Relaxed structures from a DFT study of O on C's site at the Si core of the basal 90° Shockley partial in SiC (P63mc)

They can include metastable forms and reference structures, such as a clean host or a free molecule. Learned potentials proposed many of the starting structures, and made any amorphous part.

The defect in the dipole's cell (C447OSi448, charge +1, net moment 1 μB), relaxed in r2SCAN:
896
Lattice="19.5304 -20.1947 -1.4829 17.7455 20.1947 1.5496 0 0 12.3107" pbc="T T T"
C 7.01 -2.977 -0.087
Si 5.331 -2.252 -0.105
C 19.094 -17.97 -0.03
Si 20.895 -17.345 -0.033
C 20.978 -15.451 -0.01
C 15.682 -15.424 -0.01
Si 17.458 -14.8 -0.006
Si 22.772 -14.829 -0.004
C 17.496 -12.907 0.014
C 22.812 -12.923 0.022
Si 15.735 -12.272 0.015
Si 21.04 -12.287 0.02
Si 26.387 -12.321 0.046
C 10.428 -10.412 0.022
C 15.736 -10.394 0.031
C 21.052 -10.391 0.038
Si 13.963 -9.776 0.032
Si 19.273 -9.758 0.039
Si 24.619 -9.755 0.049
C 8.649 -7.947 0.002
C 13.943 -7.898 0.049
Si 10.421 -7.353 0.035
C 31.814 -5.322 0.036
Si 6.934 -4.849 -0.036
Si 28.222 -4.647 0.048
C 33.729 -2.812 0.002
C 28.252 -2.724 0.022
Si 31.962 -2.159 -0.005
C 26.399 -10.403 0.054
C 19.254 -7.861 0.057
C 24.618 -7.837 0.065
C 29.976 -7.839 0.057
Si 15.699 -7.256 0.057
Si 21.026 -7.229 0.064
Si 26.403 -7.196 0.071
C 10.414 -5.505 0.058
C 15.649 -5.373 0.08
C 20.977 -5.335 0.081
C 26.4 -5.274 0.095
Si 12.141 -4.816 0.08
Si 17.396 -4.725 0.084
Si 22.746 -4.69 0.091
C 12.086 -2.932 0.127
C 17.284 -2.832 0.104
C 22.638 -2.792 0.111
Si 15.486 -2.217 0.116
Si 20.806 -2.183 0.104
C 15.261 -0.333 0.142
C 20.601 -0.297 0.11
Si 18.782 0.328 0.113
Si 10.321 -2.406 0.153
Si 13.431 0.279 0.191
Si 26.417 -2.227 0.27
C 9.898 -0.573 0.449
O 26.699 -0.723 0.956
C 8.309 -0.557 1.098
C 29.561 -0.19 1.338
C 4.434 -2.873 1.446
Si 7.89 -2.39 1.439
C 2.923 -0.317 1.414
Si 4.755 0.293 1.365
Si 31.375 0.389 1.446
C 4.933 2.183 1.429
Si 6.775 2.766 1.437
Si 18.238 -17.331 1.511
C 23.652 -15.473 1.531
C 18.322 -15.44 1.53
Si 14.834 -14.768 1.532
Si 20.106 -14.812 1.533
Si 7.767 -7.345 1.534
C 7.78 -5.491 1.518
Si 2.709 -2.212 1.451
Si 34.665 -2.187 1.534
Si 29.219 -2.073 1.529
C 34.866 -0.292 1.5
Si 36.674 0.334 1.506
C 31.571 2.276 1.507
Si 33.351 2.883 1.518
Si 28.161 3 1.53
C 6.817 4.674 1.493
C 28.168 4.852 1.544
Si 29.942 5.448 1.544
Si 10.431 10.426 1.546
Si 15.776 10.407 1.549
C 15.799 12.31 1.532
C 21.099 12.288 1.531
Si 17.583 12.934 1.527
Si 22.871 12.892 1.532
Si 12.243 12.966 1.533
C 17.642 14.827 1.507
C 22.908 14.767 1.509
Si 14.099 15.482 1.509
Si 19.433 15.454 1.501
C 19.549 17.352 1.47
Si 17.806 17.996 1.474
C 14.856 -12.889 1.551
C 20.148 -12.913 1.555
C 25.486 -12.949 1.577
Si 13.09 -12.269 1.551
Si 18.382 -12.281 1.556
Si 23.71 -12.299 1.567
C 13.087 -10.404 1.566
C 18.388 -10.392 1.574
C 23.724 -10.393 1.584
Si 11.313 -9.802 1.563
Si 16.614 -9.762 1.575
Si 21.941 -9.759 1.583
Si 27.292 -9.76 1.597
C 11.303 -7.942 1.574
C 16.591 -7.872 1.593
C 21.927 -7.856 1.6
C 27.299 -7.832 1.608
Si 13.056 -7.295 1.589
Si 18.355 -7.24 1.599
Si 23.704 -7.224 1.606
Si 29.087 -7.196 1.602
C 13.022 -5.422 1.615
C 18.301 -5.352 1.618
C 23.664 -5.329 1.623
C 29.107 -5.27 1.598
Si 9.543 -4.915 1.599
Si 14.755 -4.75 1.623
Si 20.06 -4.71 1.623
Si 30.93 -4.672 1.577
C 19.946 -2.817 1.638
C 31.004 -2.764 1.553
Si 18.134 -2.2 1.642
Si 23.537 -2.154 1.631
C 23.373 -0.255 1.603
Si 21.484 0.352 1.623
C 10.51 2.084 1.645
C 15.942 2.203 1.639
C 21.255 2.237 1.621
C 26.433 2.272 1.604
Si 12.304 2.767 1.642
Si 17.703 2.84 1.625
Si 22.974 2.908 1.625
C 12.237 4.67 1.599
C 17.616 4.729 1.6
C 22.917 4.784 1.602
Si 8.625 5.282 1.559
Si 14.02 5.33 1.596
Si 19.377 5.371 1.594
Si 24.66 5.443 1.59
C 8.635 7.214 1.554
C 13.992 7.237 1.574
C 19.339 7.263 1.574
C 24.642 7.309 1.574
C 29.949 7.317 1.56
Si 12.204 7.859 1.567
Si 17.557 7.882 1.572
Si 22.867 7.904 1.573
Si 28.178 7.927 1.562
C 12.208 9.772 1.551
C 17.55 9.773 1.553
C 22.856 9.773 1.557
Si 21.087 10.403 1.551
Si 26.397 10.386 1.562
Si 25.443 -4.693 1.651
C 9.558 -3.085 1.663
C 14.656 -2.858 1.653
C 25.365 -2.814 1.699
Si 12.87 -2.259 1.675
C 17.934 -0.314 1.651
Si 16.114 0.31 1.67
C 12.58 -0.377 1.757
Si 10.706 0.186 1.888
Si 26.759 0.468 2.102
Si 7.49 0.207 2.745
C 5.616 -0.359 2.875
Si 28.891 0.568 2.914
C 19.092 -17.969 3.049
Si 20.895 -17.345 3.045
Si 6.934 -4.849 3.042
C 7.01 -2.977 2.99
Si 5.331 -2.252 2.973
C 32.219 -0.263 2.995
Si 2.065 0.322 2.963
Si 34.023 0.351 3.032
C 7.683 2.104 2.966
C 2.233 2.213 2.984
Si 4.051 2.825 2.977
Si 5.927 5.329 3.034
C 20.287 14.811 3.044
Si 22.069 15.426 3.039
Si 16.777 15.466 3.043
C 16.89 17.364 3.019
C 20.978 -15.451 3.069
C 15.686 -15.422 3.068
Si 17.461 -14.798 3.072
Si 22.772 -14.829 3.074
C 17.497 -12.906 3.092
C 22.812 -12.923 3.101
Si 15.736 -12.271 3.093
Si 21.039 -12.288 3.099
Si 26.387 -12.322 3.124
C 10.428 -10.413 3.099
C 15.736 -10.393 3.11
C 21.051 -10.393 3.118
C 26.399 -10.404 3.132
Si 13.963 -9.776 3.109
Si 19.273 -9.759 3.117
Si 24.618 -9.756 3.128
C 8.649 -7.947 3.079
C 13.943 -7.898 3.126
C 19.253 -7.861 3.135
C 24.616 -7.839 3.143
C 29.977 -7.84 3.139
Si 10.421 -7.353 3.112
Si 15.699 -7.256 3.135
Si 21.025 -7.23 3.141
C 10.414 -5.505 3.136
C 31.816 -5.324 3.116
Si 28.184 -4.599 3.128
C 33.734 -2.813 3.081
C 28.174 -2.62 3.103
Si 31.969 -2.155 3.072
C 34.195 2.24 3.055
C 29.028 2.417 3.06
Si 9.544 2.69 3.136
Si 25.569 2.944 3.148
Si 30.776 2.962 3.057
C 9.526 4.623 3.116
C 14.936 4.709 3.14
C 20.276 4.742 3.136
C 25.552 4.811 3.116
C 30.815 4.827 3.078
Si 11.319 5.293 3.129
Si 16.708 5.355 3.134
Si 22.025 5.396 3.133
Si 27.299 5.466 3.089
C 11.31 7.216 3.108
C 16.671 7.253 3.113
C 21.993 7.278 3.114
C 27.293 7.325 3.098
Si 9.53 7.857 3.095
Si 14.884 7.871 3.11
Si 20.217 7.891 3.111
Si 25.52 7.92 3.107
C 9.538 9.78 3.086
C 14.882 9.771 3.092
C 20.206 9.773 3.093
C 25.511 9.778 3.102
Si 13.105 10.411 3.088
Si 18.437 10.407 3.089
Si 23.738 10.392 3.093
C 13.127 12.324 3.074
C 18.456 12.303 3.069
C 23.74 12.264 3.076
Si 14.92 12.942 3.068
Si 20.233 12.922 3.066
C 14.974 14.841 3.051
Si 26.402 -7.197 3.153
C 15.649 -5.373 3.158
C 20.976 -5.334 3.158
C 26.389 -5.279 3.175
Si 12.141 -4.816 3.158
Si 17.397 -4.725 3.161
Si 22.746 -4.691 3.162
C 12.086 -2.932 3.205
C 17.285 -2.833 3.18
C 22.647 -2.785 3.172
Si 10.321 -2.406 3.23
Si 15.487 -2.218 3.193
Si 20.814 -2.183 3.172
Si 26.225 -2.113 3.241
C 15.262 -0.333 3.217
C 20.626 -0.297 3.166
Si 18.793 0.327 3.176
Si 24.067 0.372 3.232
C 13.248 2.17 3.192
C 18.611 2.218 3.166
C 23.863 2.261 3.163
Si 15.021 2.818 3.174
Si 20.358 2.855 3.159
Si 13.431 0.279 3.268
C 9.898 -0.573 3.526
C 25.821 -0.26 3.456
C 8.309 -0.557 4.175
C 29.649 -0.206 4.445
Si 4.755 0.293 4.443
C 4.434 -2.873 4.524
Si 7.89 -2.39 4.516
Si 2.709 -2.212 4.529
C 2.923 -0.317 4.492
Si 31.422 0.388 4.534
C 4.933 2.183 4.507
Si 6.775 2.766 4.514
C 19.549 17.352 4.548
C 17.994 19.893 4.529
Si 18.239 -17.331 4.591
C 23.652 -15.473 4.609
C 18.322 -15.44 4.609
Si 14.831 -14.772 4.609
Si 20.106 -14.812 4.612
C 14.855 -12.891 4.628
C 20.148 -12.913 4.634
Si 13.091 -12.266 4.629
Si 18.382 -12.281 4.634
Si 23.71 -12.299 4.646
C 13.088 -10.403 4.644
Si 11.313 -9.802 4.64
Si 7.767 -7.345 4.612
C 7.78 -5.491 4.595
C 30.999 -2.767 4.623
Si 34.664 -2.187 4.613
Si 29.213 -2.068 4.601
C 34.857 -0.29 4.583
Si 36.671 0.335 4.587
C 31.586 2.277 4.59
Si 33.36 2.887 4.598
Si 28.169 3.032 4.607
C 6.817 4.674 4.571
C 28.177 4.874 4.622
Si 8.625 5.282 4.637
Si 29.948 5.459 4.62
C 8.635 7.214 4.632
C 24.644 7.298 4.644
C 29.952 7.324 4.638
Si 12.204 7.859 4.645
Si 17.557 7.882 4.649
Si 22.868 7.901 4.647
Si 28.179 7.926 4.638
C 12.208 9.772 4.629
C 17.55 9.773 4.631
C 22.857 9.771 4.634
Si 10.431 10.426 4.626
Si 15.776 10.407 4.627
Si 21.088 10.402 4.629
Si 26.397 10.386 4.639
C 15.799 12.31 4.61
C 21.1 12.288 4.609
Si 17.584 12.933 4.605
Si 22.871 12.892 4.609
Si 12.244 12.965 4.612
C 17.642 14.827 4.586
C 22.908 14.768 4.586
Si 14.1 15.482 4.588
Si 19.433 15.455 4.578
Si 17.805 17.997 4.552
C 25.485 -12.949 4.655
C 18.388 -10.392 4.653
C 23.724 -10.393 4.662
Si 16.614 -9.761 4.653
Si 21.941 -9.757 4.66
Si 27.292 -9.758 4.676
C 11.303 -7.942 4.651
C 16.591 -7.872 4.671
C 21.928 -7.852 4.677
C 27.298 -7.831 4.688
Si 13.056 -7.295 4.667
Si 18.355 -7.24 4.677
Si 23.706 -7.216 4.683
Si 29.082 -7.186 4.675
C 13.022 -5.422 4.693
C 18.301 -5.351 4.696
C 23.666 -5.314 4.701
C 29.096 -5.249 4.667
Si 9.543 -4.914 4.676
Si 14.756 -4.75 4.701
Si 20.06 -4.71 4.699
Si 25.446 -4.665 4.722
Si 30.926 -4.671 4.651
C 9.558 -3.085 4.741
C 14.656 -2.858 4.73
C 19.949 -2.815 4.712
Si 18.136 -2.199 4.717
Si 23.493 -2.161 4.732
C 17.939 -0.313 4.721
Si 16.115 0.31 4.743
Si 21.423 0.342 4.729
C 10.51 2.084 4.722
C 15.941 2.202 4.716
C 21.25 2.233 4.702
C 26.435 2.381 4.698
Si 12.304 2.768 4.719
Si 17.702 2.839 4.702
Si 22.982 2.885 4.696
C 12.237 4.67 4.677
C 17.615 4.728 4.676
C 22.92 4.766 4.671
Si 14.02 5.33 4.674
Si 19.376 5.37 4.67
Si 24.663 5.428 4.655
C 13.992 7.237 4.652
C 19.338 7.262 4.651
C 25.352 -2.769 4.772
Si 12.871 -2.259 4.753
C 12.581 -0.377 4.833
C 23.22 -0.279 4.754
Si 10.706 0.185 4.965
Si 26.619 0.538 4.97
Si 7.491 0.207 5.823
Si 28.82 0.554 5.899
C 5.616 -0.359 5.953
Si 2.065 0.322 6.04
C 7.683 2.104 6.043
C 19.093 -17.969 6.128
Si 20.895 -17.345 6.124
C 20.978 -15.451 6.147
C 15.681 -15.423 6.146
Si 6.934 -4.849 6.12
C 7.01 -2.976 6.068
Si 5.331 -2.252 6.051
Si 31.96 -2.158 6.15
C 32.21 -0.265 6.098
Si 34.024 0.353 6.124
C 2.233 2.213 6.062
C 34.195 2.24 6.138
C 29.006 2.395 6.128
Si 4.051 2.825 6.055
Si 30.765 2.951 6.129
Si 5.927 5.329 6.112
C 18.457 12.302 6.147
Si 14.92 12.943 6.147
Si 20.233 12.922 6.144
C 14.975 14.841 6.129
C 20.287 14.811 6.122
Si 22.069 15.426 6.117
Si 16.777 15.466 6.122
C 16.889 17.365 6.098
Si 17.459 -14.799 6.15
Si 22.772 -14.828 6.152
C 17.496 -12.907 6.17
C 22.811 -12.923 6.179
Si 15.735 -12.273 6.171
Si 21.039 -12.287 6.177
Si 26.387 -12.32 6.202
C 10.428 -10.411 6.176
C 15.736 -10.395 6.188
C 21.051 -10.391 6.196
C 26.398 -10.402 6.21
Si 13.963 -9.775 6.187
Si 19.272 -9.759 6.196
Si 24.618 -9.753 6.206
C 8.648 -7.948 6.157
C 13.943 -7.897 6.204
C 19.252 -7.861 6.213
C 24.616 -7.834 6.221
C 29.974 -7.834 6.213
Si 10.421 -7.353 6.189
Si 15.699 -7.255 6.213
Si 21.024 -7.23 6.218
Si 26.4 -7.189 6.229
C 10.414 -5.505 6.213
C 15.65 -5.372 6.236
C 20.973 -5.337 6.237
C 26.385 -5.266 6.25
C 31.812 -5.321 6.192
Si 12.141 -4.816 6.236
Si 17.398 -4.724 6.239
Si 22.741 -4.694 6.246
Si 28.179 -4.594 6.202
C 33.727 -2.811 6.158
C 28.166 -2.614 6.174
C 18.605 2.218 6.244
C 23.864 2.267 6.242
Si 9.544 2.69 6.214
Si 20.352 2.858 6.235
Si 25.563 2.981 6.222
C 9.527 4.623 6.194
C 14.936 4.709 6.218
C 20.274 4.743 6.212
C 25.544 4.836 6.201
C 30.808 4.819 6.154
Si 11.32 5.293 6.207
Si 16.708 5.355 6.211
Si 22.026 5.392 6.205
Si 27.299 5.474 6.167
C 11.31 7.216 6.186
C 16.671 7.253 6.191
C 21.995 7.275 6.188
C 27.294 7.331 6.177
Si 9.53 7.857 6.172
Si 14.884 7.871 6.188
Si 20.217 7.89 6.186
Si 25.518 7.919 6.181
C 9.537 9.78 6.164
C 14.882 9.771 6.169
C 20.207 9.772 6.17
C 25.511 9.778 6.177
Si 13.105 10.411 6.166
Si 18.437 10.407 6.166
Si 23.737 10.393 6.17
C 13.128 12.325 6.153
C 23.739 12.264 6.153
C 12.086 -2.932 6.282
C 17.287 -2.831 6.257
C 22.628 -2.797 6.269
Si 10.322 -2.406 6.308
Si 15.488 -2.217 6.27
Si 20.798 -2.184 6.259
Si 26.226 -2.095 6.303
C 15.263 -0.332 6.293
C 20.578 -0.3 6.264
Si 13.431 0.279 6.344
Si 18.771 0.326 6.264
Si 24.026 0.379 6.307
C 13.247 2.17 6.269
Si 15.02 2.818 6.251
C 25.832 -0.226 6.454
C 9.898 -0.573 6.604
C 8.309 -0.557 7.253
C 29.521 -0.196 7.511
Si 4.755 0.293 7.521
C 4.434 -2.873 7.602
Si 7.89 -2.39 7.594
Si 2.71 -2.212 7.607
C 2.924 -0.317 7.569
Si 31.387 0.404 7.617
C 4.933 2.183 7.585
Si 6.775 2.766 7.592
C 6.817 4.674 7.649
C 19.549 17.352 7.626
Si 17.806 17.997 7.63
C 17.993 19.893 7.607
Si 18.236 -17.332 7.669
C 23.652 -15.473 7.687
C 18.32 -15.441 7.686
Si 14.827 -14.774 7.688
Si 20.105 -14.812 7.689
C 14.852 -12.894 7.706
C 20.147 -12.913 7.712
C 25.485 -12.949 7.733
Si 13.089 -12.267 7.707
Si 18.381 -12.281 7.713
Si 23.71 -12.298 7.723
C 13.087 -10.403 7.722
C 18.388 -10.392 7.731
C 23.724 -10.391 7.74
Si 11.313 -9.801 7.719
Si 16.614 -9.762 7.731
Si 21.942 -9.755 7.738
C 11.303 -7.941 7.729
C 16.591 -7.873 7.749
Si 7.767 -7.346 7.689
Si 13.056 -7.294 7.745
C 7.78 -5.491 7.673
C 29.093 -5.246 7.742
Si 30.922 -4.668 7.727
C 30.985 -2.757 7.699
Si 34.663 -2.186 7.69
Si 29.187 -2.079 7.682
C 34.86 -0.291 7.665
Si 36.673 0.335 7.666
C 31.568 2.28 7.67
Si 33.353 2.887 7.677
Si 28.165 3.026 7.678
C 22.916 4.773 7.746
C 28.174 4.868 7.698
Si 8.625 5.282 7.715
Si 19.375 5.372 7.747
Si 24.655 5.448 7.733
Si 29.945 5.456 7.696
C 8.634 7.214 7.71
C 13.992 7.238 7.729
C 19.338 7.263 7.728
C 24.64 7.312 7.722
C 29.951 7.322 7.715
Si 12.204 7.859 7.723
Si 17.557 7.883 7.726
Si 22.865 7.907 7.723
Si 28.179 7.929 7.716
C 12.207 9.773 7.707
C 17.55 9.774 7.708
C 22.855 9.775 7.711
Si 10.43 10.429 7.701
Si 15.776 10.407 7.705
Si 21.087 10.404 7.706
Si 26.397 10.386 7.716
C 15.8 12.31 7.687
C 21.099 12.289 7.686
Si 17.584 12.934 7.683
Si 22.871 12.892 7.687
Si 12.243 12.967 7.689
C 17.643 14.827 7.663
C 22.908 14.768 7.664
Si 14.098 15.482 7.665
Si 19.434 15.455 7.656
Si 27.291 -9.755 7.753
C 21.93 -7.849 7.755
C 27.296 -7.823 7.765
Si 18.355 -7.24 7.755
Si 23.709 -7.211 7.762
Si 29.082 -7.184 7.751
C 13.022 -5.421 7.771
C 18.301 -5.351 7.775
C 23.67 -5.308 7.782
Si 9.543 -4.915 7.754
Si 14.756 -4.749 7.779
Si 20.06 -4.711 7.78
Si 25.449 -4.65 7.799
C 9.558 -3.085 7.818
C 14.657 -2.857 7.808
C 19.945 -2.817 7.799
Si 12.871 -2.259 7.83
Si 18.131 -2.198 7.799
Si 23.491 -2.157 7.814
C 17.922 -0.313 7.805
C 23.21 -0.275 7.828
Si 16.108 0.31 7.824
Si 21.404 0.346 7.806
C 10.51 2.084 7.8
C 15.938 2.203 7.794
C 21.245 2.237 7.777
C 26.426 2.397 7.774
Si 12.305 2.767 7.797
Si 17.698 2.841 7.779
Si 22.975 2.894 7.77
C 12.237 4.67 7.755
C 17.614 4.729 7.754
Si 14.02 5.33 7.752
C 25.36 -2.744 7.851
C 12.582 -0.377 7.911
Si 10.707 0.186 8.043
Si 26.53 0.571 7.983
Si 7.491 0.207 8.9
C 5.616 -0.359 9.03
C 7.01 -2.977 9.146
Si 5.332 -2.252 9.128
Si 2.067 0.322 9.118
Si 28.856 0.563 9.054
C 7.683 2.104 9.121
C 2.234 2.213 9.14
Si 4.051 2.825 9.132
C 19.092 -17.97 9.203
Si 20.895 -17.346 9.201
C 20.978 -15.452 9.224
C 15.678 -15.426 9.224
Si 17.456 -14.801 9.228
Si 22.772 -14.828 9.23
C 17.495 -12.908 9.247
Si 15.733 -12.274 9.249
C 8.648 -7.947 9.235
Si 6.935 -4.849 9.197
C 33.725 -2.809 9.233
Si 31.957 -2.158 9.225
C 32.187 -0.263 9.168
Si 34.013 0.352 9.197
C 34.189 2.239 9.215
C 28.984 2.391 9.213
Si 30.759 2.95 9.216
C 30.801 4.816 9.233
Si 5.927 5.329 9.189
Si 27.296 5.478 9.245
Si 9.529 7.858 9.249
C 9.536 9.781 9.24
C 14.883 9.771 9.247
C 20.206 9.774 9.248
Si 13.106 10.411 9.243
Si 18.436 10.408 9.244
Si 23.737 10.393 9.248
C 13.128 12.325 9.228
C 18.456 12.303 9.225
C 23.739 12.264 9.231
Si 14.92 12.943 9.223
Si 20.233 12.923 9.222
C 14.975 14.841 9.205
C 20.288 14.811 9.199
Si 22.069 15.426 9.195
Si 16.777 15.466 9.199
C 16.888 17.365 9.175
C 22.811 -12.923 9.256
Si 21.04 -12.286 9.255
Si 26.387 -12.321 9.279
C 10.428 -10.411 9.254
C 15.735 -10.395 9.265
C 21.052 -10.389 9.273
C 26.398 -10.402 9.287
Si 13.963 -9.776 9.265
Si 19.273 -9.757 9.273
Si 24.619 -9.751 9.283
C 13.943 -7.898 9.282
C 19.255 -7.86 9.291
C 24.618 -7.831 9.299
C 29.977 -7.84 9.285
Si 10.421 -7.353 9.267
Si 15.698 -7.256 9.29
Si 21.027 -7.227 9.297
Si 26.399 -7.184 9.309
C 10.414 -5.505 9.291
C 15.649 -5.372 9.313
C 20.979 -5.332 9.316
C 26.385 -5.251 9.331
C 31.813 -5.321 9.265
Si 12.141 -4.816 9.313
Si 17.397 -4.724 9.317
Si 22.748 -4.685 9.327
Si 28.183 -4.599 9.283
C 17.284 -2.832 9.337
C 28.172 -2.622 9.257
Si 15.486 -2.217 9.349
Si 20.801 -2.181 9.341
C 20.568 -0.298 9.34
Si 18.765 0.327 9.341
C 13.247 2.17 9.348
C 18.602 2.219 9.321
C 23.856 2.282 9.314
Si 9.544 2.69 9.291
Si 15.02 2.818 9.329
Si 20.348 2.862 9.311
Si 25.55 3.007 9.308
C 9.527 4.623 9.271
C 14.936 4.71 9.296
C 20.273 4.747 9.289
C 25.537 4.855 9.271
Si 11.319 5.293 9.284
Si 16.708 5.355 9.29
Si 22.023 5.403 9.279
C 11.31 7.216 9.264
C 16.672 7.253 9.269
C 21.993 7.282 9.264
C 27.294 7.334 9.253
Si 14.884 7.871 9.265
Si 20.216 7.893 9.264
Si 25.518 7.921 9.261
C 25.51 9.779 9.256
C 12.086 -2.932 9.36
C 22.644 -2.788 9.358
Si 10.322 -2.406 9.385
Si 26.251 -2.072 9.389
C 15.261 -0.332 9.375
Si 13.43 0.279 9.424
Si 24.016 0.396 9.359
C 25.865 -0.201 9.504
C 9.898 -0.573 9.681
C 8.309 -0.557 10.331
C 2.925 -0.317 10.647
C 29.533 -0.207 10.609
Si 4.755 0.293 10.598
Si 18.237 -17.332 10.745
C 4.434 -2.873 10.679
Si 7.89 -2.39 10.671
Si 2.71 -2.212 10.684
C 34.859 -0.292 10.735
Si 36.672 0.334 10.74
Si 31.374 0.39 10.704
C 4.933 2.183 10.662
C 31.564 2.272 10.746
Si 6.775 2.766 10.67
C 6.817 4.674 10.726
C 17.642 14.827 10.741
C 22.908 14.767 10.742
Si 14.098 15.483 10.741
Si 19.433 15.455 10.734
C 19.549 17.352 10.703
Si 17.806 17.996 10.707
C 17.996 19.892 10.684
C 23.652 -15.473 10.764
C 18.321 -15.442 10.763
Si 14.825 -14.777 10.767
Si 20.106 -14.812 10.766
C 14.852 -12.895 10.785
C 20.148 -12.913 10.788
C 25.486 -12.949 10.81
Si 13.088 -12.269 10.786
Si 18.381 -12.281 10.789
Si 23.71 -12.298 10.8
C 13.087 -10.404 10.8
C 18.388 -10.392 10.807
C 23.725 -10.392 10.817
Si 11.313 -9.802 10.797
Si 16.614 -9.762 10.808
Si 21.944 -9.753 10.816
Si 27.292 -9.758 10.829
C 11.303 -7.942 10.807
C 16.591 -7.872 10.826
C 21.935 -7.844 10.833
C 27.299 -7.83 10.838
Si 7.767 -7.346 10.767
Si 13.055 -7.295 10.822
Si 18.355 -7.24 10.832
Si 23.716 -7.205 10.841
Si 29.087 -7.198 10.823
C 7.78 -5.491 10.751
C 13.022 -5.422 10.848
C 29.106 -5.274 10.809
Si 9.543 -4.915 10.831
Si 30.929 -4.676 10.803
C 30.997 -2.767 10.774
Si 34.662 -2.187 10.767
Si 29.208 -2.096 10.76
C 21.242 2.242 10.85
C 26.4 2.45 10.836
Si 22.962 2.923 10.841
Si 33.348 2.883 10.756
Si 28.141 3.034 10.768
C 12.237 4.67 10.832
C 17.615 4.729 10.833
C 22.913 4.792 10.819
C 28.172 4.876 10.775
Si 8.625 5.283 10.792
Si 14.02 5.33 10.83
Si 19.377 5.372 10.826
Si 24.661 5.444 10.821
Si 29.941 5.457 10.778
C 8.634 7.215 10.787
C 13.992 7.237 10.807
C 19.339 7.264 10.807
C 24.644 7.309 10.806
C 29.952 7.323 10.793
Si 12.204 7.859 10.8
Si 17.557 7.883 10.805
Si 22.867 7.904 10.803
Si 28.179 7.929 10.795
C 12.208 9.772 10.784
C 17.55 9.774 10.786
C 22.856 9.773 10.789
Si 10.432 10.426 10.777
Si 15.776 10.407 10.783
Si 21.087 10.403 10.784
Si 26.397 10.386 10.794
C 15.799 12.31 10.765
C 21.099 12.288 10.764
Si 17.584 12.934 10.761
Si 22.871 12.892 10.765
Si 12.244 12.966 10.764
C 18.301 -5.351 10.852
C 23.685 -5.293 10.862
Si 14.755 -4.75 10.856
Si 20.06 -4.71 10.857
Si 25.467 -4.63 10.892
C 9.558 -3.085 10.896
C 14.656 -2.857 10.886
C 19.944 -2.816 10.876
Si 12.87 -2.259 10.908
Si 18.132 -2.198 10.877
Si 23.508 -2.13 10.906
C 17.929 -0.312 10.888
C 23.199 -0.258 10.879
Si 16.111 0.311 10.905
Si 21.408 0.352 10.872
C 10.51 2.084 10.878
C 15.94 2.203 10.873
Si 12.304 2.768 10.875
Si 17.7 2.841 10.859
C 25.417 -2.669 10.979
C 12.581 -0.377 10.99
Si 10.706 0.186 11.121
Si 26.354 0.619 11.174
Si 7.491 0.207 11.978
C 5.616 -0.359 12.108
Si 28.704 0.545 12.09
C 32.209 -0.267 12.238
Si 2.066 0.322 12.194
C 7.683 2.104 12.199
C 2.233 2.213 12.217
Si 4.051 2.825 12.21
Si 34.019 0.349 12.271
Si 24.118 0.513 12.31
C 34.192 2.238 12.29
C 28.979 2.382 12.276
Si 30.745 2.94 12.289
C 9.527 4.623 12.349
C 30.799 4.811 12.31
Si 5.927 5.329 12.266
Si 27.299 5.475 12.327
C 11.31 7.216 12.341
C 16.672 7.253 12.346
C 21.995 7.279 12.346
C 27.296 7.332 12.333
Si 9.53 7.858 12.327
Si 14.884 7.871 12.343
Si 20.217 7.891 12.343
Si 25.52 7.921 12.342
C 9.538 9.781 12.317
C 14.882 9.771 12.325
C 20.206 9.773 12.326
C 25.511 9.779 12.335
Si 13.105 10.411 12.32
Si 18.437 10.407 12.322
Si 23.737 10.393 12.327
C 13.127 12.325 12.306
C 18.456 12.303 12.302
C 23.739 12.264 12.309
Si 14.92 12.943 12.301
Si 20.233 12.922 12.299
C 14.973 14.842 12.283
C 20.287 14.811 12.277
Si 22.069 15.425 12.272
Si 16.777 15.466 12.276
C 16.887 17.365 12.252
C 13.247 2.17 12.426
C 18.609 2.219 12.401
C 23.826 2.356 12.384
Si 9.544 2.69 12.369
Si 15.02 2.818 12.408
Si 20.356 2.86 12.391
Si 25.556 2.988 12.393
C 14.936 4.71 12.374
C 20.276 4.745 12.369
C 25.548 4.844 12.372
Si 11.32 5.293 12.362
Si 16.709 5.355 12.368
Si 22.026 5.398 12.365
C 17.996 19.892 13.76
